Computed values

Q: What does DFT-PBEsol give for neutral manganese on the silicon site (Mn<sub>Si</sub>) in WMn<sub>2</sub>Si (space group #123) (32-atom cell) (remark: doubtful: the moment doesn't fit the electron count, so bands are partly filled on this k-mesh)?
A: The net spin moment of the cell is 1.674 μB and the largest spin moment on one atom is 1.879 μB.

Q: What does DFT (r2SCAN) give for the (1 0 0) surface plane of KMnCl<sub>3</sub> (potassium manganese chloride) (space group #127) (10.3 Å film) (remark: not the ground state)?
A: The largest spin moment on one atom is 4.556 μB.

Task: estimate the CAM-B3LYP result for antimony at the selenium position (Sb<sub>Se</sub>) (site 2 of 5) in Cd<sub>4</sub>Zn<sub>2</sub>Se<sub>5</sub>Te (space group #156) (1 in 15) (remark: doubtful).
Answer: calculated widest gap near the Fermi level 0.910 eV, net spin moment of the cell 0.000 μB and largest spin moment on one atom 0.138 μB

Q: What does BLYP+D3 give for the (11-20) surface plane of ordered CdS<sub>0.75</sub>Te<sub>0.25</sub> (space group #160) (4.2 Å film)?
A: The ionization potential is 5.4 eV.

Q: What does DFT-PBEsol give for rhodium at the magnesium position (Rh<sub>Mg</sub>) in Mg<sub>2</sub>C (dimagnesium carbide) (space group #225) (3.85% Rh) (remark: doubtful: the cell's symmetry or starting geometry may have kept it from a lower structure)?
A: The calculated widest gap near the Fermi level is 0.391 eV and the calculated gap between filled and empty levels is 0.000 eV.

Task: estimate the hybrid DFT (HSE06) result for manganese at the iron position (Mn<sub>Fe</sub>) in KLaFe<sub>2</sub>O<sub>6</sub> (space group #123) (1 in 8) (remark: doubtful: it includes the strain energy of another functional's geometry).
Answer: substitution energy -1.1 eV

Task: estimate the MACE-MPA-0 (machine-learned potential) result for V4Pd5 (space group I4/mmm).
Answer: elastic constant C44 93.46 GPa, Poisson's ratio (Hill average) 0.332, longitudinal speed of sound in a polycrystal 5.040 km/s, transverse speed of sound in a polycrystal 2.529 km/s and elastic Debye temperature 346.1 K

Task: estimate the DFT-PBEsol result for aluminum at the zinc position (Al<sub>Zn</sub>) in Zr<sub>3</sub>IrRhAuZn<sub>3</sub> (space group #143) (1 in 9).
Answer: substitution energy -0.6 eV